DFT results

At the PBEsol on HSE06 geometries level, F_O-Li_Ga in beta-Ga2O3 [C2/m] (charge 0, spin 1/2, on the Ga site with 4 O at a mean 1.84 Å and the O site with 3 Ga at a mean 1.91 Å, about C1 symmetry, nucleus: Ga with 4 O at 1.82 to 1.89 Å, 1.89 Å from the atom with the most spin) shows an atomic spin population (Voronoi partitioning) of -0.004 electrons.